Simulation summary

With HSE06, we obtain for amorphous gallium zinc oxide (5:1 Ga:Zn) with one O replaced by N (3-fold O site, pre-defect bonds to Ga of 1.79/1.88/1.91 Å) (remark: a learned potential made the glass; not checked against measurements, and a related check on crystals missed; one site in one model) a (-/+) charge transition level above the VBM of 1.48 eV.
Calculations on Mn_i in 4H-silicon carbide with r2SCAN with HSE06 band edges (remark: a lower state may be missing; less sure for a partly filled d or f shell; a charge may not be stable; the host's gap may be too narrow) yield a (0/+) charge transition level above the VBM of 2.49 eV, a donor ionization energy (0/+) of 0.65 eV, an acceptor ionization energy (-/0) of 2.59 eV and a (-/0) charge transition level below the CBM of 0.54 eV.
With DD-r2SCAN, we obtain for Va_O in tetragonal germanium dioxide (minimum-energy configuration at every charge state) (remark: not checked against measurements) a (0/2+) charge transition level above the VBM of 3.29 eV, a linear pressure coefficient of ε(+2/0) − E_VBM of -5 meV/GPa and a linear pressure coefficient of E_CBM − ε(+2/0) of 57 meV/GPa.
With r2SCAN, we obtain for Cu_La in hexagonal lanthanum oxide [P-3m1, trigonal] (minimum-energy configuration at every charge state) (remark: not checked against measurements) an acceptor ionization energy (-/0) of 1.25 eV, a linear pressure coefficient of ε(0/-1) − E_VBM of 5 meV/GPa and a linear pressure coefficient of E_CBM − ε(0/-1) of -3 meV/GPa.
Calculations on an interstitial W atom inside a free-standing 2H-WSe2 monolayer at +4% biaxial strain with HSE06 (remark: the same atoms are lower as another defect; such values missed their lab check) yield an acceptor ionization energy (-/0) of 1.50 eV, a (-/0) charge transition level below the CBM of -0.02 eV and a position of the 0/-1 defect transition level relative to E_vac of -4.09 eV.
Calculations on Mn_Al in wurtzite aluminum nitride (minimum-energy configuration at every charge state) with r2SCAN (remark: not checked against measurements) yield a (0/+) charge transition level above the VBM of 1.22 eV, a linear pressure coefficient of ε(+1/0) − E_VBM of 11 meV/GPa and a linear pressure coefficient of E_CBM − ε(+1/0) of 31 meV/GPa.
With HISS, we obtain for a nearest-neighbor Va_O–Sn_Hf pair in monoclinic hafnium oxide [P21/c, monoclinic] (on O bonded to 3 Hf at 2.08 Å on average, magnetization 0 μB per cell at charge +2 and 1 μB per cell at charge +1, not the lowest-energy form at charge +2) (remark: one charge is never the lowest (negative U); this method missed its lab check) a (+/2+) charge transition level above the VBM of 3.86 eV and a (+/2+) charge transition level below the CBM of 2.72 eV.
Calculations on Ta on Al's site in alpha-AlF3 [R-3c] with DD-RSH-CAM (remark: spin-orbit coupling matters here, and is left out; less sure for a partly filled d or f shell; the host's gap may be too wide) yield a (+/2+) charge transition level above the VBM of 7.37 eV, a (+/2+) charge transition level below the CBM of 8.15 eV, a (0/+) charge transition level above the VBM of 9.96 eV, a donor ionization energy (0/+) of 5.56 eV, an acceptor ionization energy (-/0) of 13.18 eV and a (-/0) charge transition level below the CBM of 2.34 eV.
With rev-vdW-DF2, we obtain for Pt-substitutional Ru in freestanding ML 1T-PtSe2 (remark: such values missed their lab check) a (0/+) charge transition level above the VBM of -0.11 eV, a donor ionization energy (0/+) of 1.41 eV, a position of the +1/0 defect transition level relative to E_vac of -5.97 eV, an acceptor ionization energy (-/0) of 0.90 eV, a (-/0) charge transition level below the CBM of 0.40 eV and a position of the 0/-1 defect transition level relative to E_vac of -4.96 eV.
With HSE06, we obtain for F_Se in γ-indium monoselenide [R3m, rhombohedral] (Wyckoff 3a site, 3-fold coordinated by In, mean neighbour distance 2.65 Å) (remark: this method missed its lab check) a (-/+) charge transition level above the VBM of 0.91 eV and a (-/+) charge transition level below the CBM of 0.24 eV.
With HSE06, we obtain for interstitial H in BN [F-43m] (in its lowest form at each charge) (remark: not checked against measurements) a (0/+) charge transition level above the VBM of 3.96 eV, a linear pressure coefficient of ε(+1/0) − E_VBM of 7 meV/GPa and a linear pressure coefficient of E_CBM − ε(+1/0) of -3 meV/GPa.
Calculations on one N atom replacing one O atom in amorphous In-Ga-Zn oxide (In:Ga:Zn atomic ratio 1:3:2) (fourfold O site in the pristine host, with Ga at 1.89 Å and Zn at 1.99, 1.99 and 2.00 Å) with HSE06 (remark: a learned potential made the glass; not checked against measurements, and a related check on crystals missed; one site in one model) yield a (-/+) charge transition level above the VBM of 1.79 eV.
Calculations on As_O in β-gallium oxide [C2/m, monoclinic] (on O bonded to 3 Ga at 1.87 Å on average, magnetization 0 μB per cell at charge +1 and 1 μB per cell at charge 0, not the lowest-energy form at charge 0) with HISS (remark: one charge is never the lowest (negative U); this method missed its lab check) yield a (0/+) charge transition level above the VBM of 4.36 eV and a donor ionization energy (0/+) of 1.03 eV.
With G₀W₀@r2SCAN + r2SCAN relaxation energies, we obtain for Zr on Mg's site in MgO [Fm-3m] (remark: less sure for a partly filled d or f shell; the host's gap may be too narrow; not converged with the cell's size; not checked against measurements) a (+/2+) charge transition level above the VBM of 5.56 eV.
With dielectric-dependent range-separated hybrid r2SCAN, we obtain for adsorbed H atom (H_ad) on free-standing monolayer 1T-ZrSe2 (remark: a shallow level, mostly set by the cell's size; depends on the cell's size; such values missed their lab check) a (0/+) charge transition level above the VBM of 1.28 eV, a donor ionization energy (0/+) of 0.54 eV and a position of the +1/0 defect transition level relative to E_vac of -5.21 eV.
Calculations on Se_N in beta-silicon nitride [P63/m, hexagonal] (N site surrounded by 3 Si atoms averaging 1.74 Å away, m_tot(q = -2) = 1 μB, m_tot(q = -3) = 0 μB) with r2SCAN (remark: it has rearranged away from the named sites; one charge is never the lowest (negative U); this method missed its lab check) yield a (3-/2-) charge transition level above the VBM of 3.87 eV and a (3-/2-) charge transition level below the CBM of 1.12 eV.
With HSE06, we obtain for Sn_Mg in sellaite (magnesium fluoride) (remark: a charge may not be stable; the host's gap may be too narrow) a (+/2+) charge transition level above the VBM of 4.48 eV, a (+/2+) charge transition level below the CBM of 4.98 eV, a (0/+) charge transition level above the VBM of 4.50 eV and a donor ionization energy (0/+) of 4.97 eV.
Calculations on As_i in 2H-molybdenum diselenide with DD-RSH-CAM (remark: a lower state may be missing; may be too deep; this method missed its lab check) yield an acceptor ionization energy (-/0) of 0.44 eV and a (-/0) charge transition level below the CBM of 0.94 eV.
Calculations on Hf-substitutional Ni in freestanding ML 1T-HfS2 with dielectric-dependent range-separated hybrid r2SCAN (remark: such values missed their lab check) yield a (0/+) charge transition level above the VBM of 0.67 eV, a donor ionization energy (0/+) of 2.38 eV, a position of the +1/0 defect transition level relative to E_vac of -6.82 eV, an acceptor ionization energy (-/0) of 1.06 eV, a (-/0) charge transition level below the CBM of 2.00 eV and a position of the 0/-1 defect transition level relative to E_vac of -6.44 eV.
Calculations on Au on Ga's site in InGaZnO4 [P2/m] (with its cations ordered, net spin 0 μB at charge 0 and 1 μB at charge -1) with HISS (remark: this method missed its lab check) yield an acceptor ionization energy (-/0) of 2.99 eV and a (-/0) charge transition level below the CBM of 1.05 eV.
Calculations on vanadium on Mo's site in free-standing monolayer MoS2 (2H) under 4% biaxial tension with dielectric-dependent range-separated hybrid r2SCAN (remark: depends on the cell's size; a charge is only barely stable; such values missed their lab check) yield a (0/+) charge transition level above the VBM of 0.02 eV, a donor ionization energy (0/+) of 1.74 eV and a position of the +1/0 defect transition level relative to E_vac of -6.35 eV.
Calculations on P_O in α-alumina (spin-polarized, total moment 1 μB at charge state 0 and 0 μB at charge state -1) with HSE06 yield an acceptor ionization energy (-/0) of 4.38 eV and a (-/0) charge transition level below the CBM of 3.73 eV.
Calculations on an interstitial Co atom in porous organosilicate glass (SiCOH) with two methyls per three Si atoms (mean of per-cell minimum-energy sites) with HSE06 on r2SCAN geometries (remark: not checked against measurements; the glass is a bond-switching model) yield a (+/2+) charge transition level above the VBM of 2.25 eV.
With r2SCAN, we obtain for Mn on C's site in C [Fd-3m] (in its lowest form at each charge) an acceptor ionization energy (-/0) of 2.56 eV, a linear pressure coefficient of ε(0/-1) − E_VBM of 1 meV/GPa and a linear pressure coefficient of E_CBM − ε(0/-1) of 4 meV/GPa.
Calculations on Cl on C's site in B4C [Cm] (on the 2a site with 4 B neighbours at a mean 1.56 Å) with G₀W₀@r2SCAN + r2SCAN relaxation energies (remark: an unsure finite-size correction; the host's gap may be too narrow; not converged with the cell's size; not checked against measurements) yield a (2+/3+) charge transition level above the VBM of 0.64 eV.
With HSE06, we obtain for P on Se's site in free-standing monolayer GeSe (puckered) (remark: depends on the cell's size; such values missed their lab check) a (0/+) charge transition level above the VBM of -0.05 eV, a donor ionization energy (0/+) of 1.96 eV and a position of the +1/0 defect transition level relative to E_vac of -5.17 eV.
With r2SCAN+rVV10 on r2SCAN geometries, we obtain for a-SiOₓ with x = 1.5 and one extra Ru atom (mean of per-cell minimum-energy sites) (remark: not checked against measurements; the glass is a bond-switching model) a (0/+) charge transition level above the VBM of 0.43 eV and an acceptor ionization energy (-/0) of 2.51 eV.
Calculations on a nearest-neighbor Zn_Si–Pt_Si pair in c-silicon (spin-polarized, total moment 0 μB at charge state 0 and 1 μB at charge state -1) with HISS (remark: this method missed its lab check) yield an acceptor ionization energy (-/0) of 1.06 eV and a (-/0) charge transition level below the CBM of 0.36 eV.
Calculations on Sr_In in zinc blende indium phosphide with r2SCAN+rVV10 with HSE06 band edges + a polaron self-interaction correction (remark: may be too deep; a charge may not be stable; this method missed its lab check) yield an acceptor ionization energy (-/0) of 0.47 eV and a (-/0) charge transition level below the CBM of 0.95 eV.
With HSE06, we obtain for Ag_Ge in diamond-cubic germanium [Fd-3m, cubic] (spin-polarized, total moment 2 μB at charge state -1 and 1 μB at charge state -2) (remark: the spin is unsure) a (2-/-) charge transition level above the VBM of 0.53 eV and a (2-/-) charge transition level below the CBM of 0.26 eV. Experimentally, Ge (Fd-3m) has a defect level below the conduction band of 0.302 eV (for Ag, acceptor, -/2- transition, substitutional, DLTS) and a defect level below the conduction band of 0.28 eV (for Ag, acceptor, second of three levels).
Calculations on Sb_Si in sinoite (disilicon dinitride oxide) with HSE06 (remark: the host's gap may be too narrow; this method missed its lab check) yield a (3-/-) charge transition level above the VBM of 5.66 eV and a (3-/-) charge transition level below the CBM of 0.94 eV.
Calculations on B_Sn in cassiterite (tin dioxide) with DD-RSH-CAM (remark: the host's gap may be too wide; this method missed its lab check) yield a (2+/3+) charge transition level above the VBM of 1.58 eV, a (2+/3+) charge transition level below the CBM of 2.56 eV, a (0/2+) charge transition level above the VBM of 2.13 eV, a (0/2+) charge transition level below the CBM of 2.01 eV, an acceptor ionization energy (-/0) of 2.68 eV and a (-/0) charge transition level below the CBM of 1.47 eV.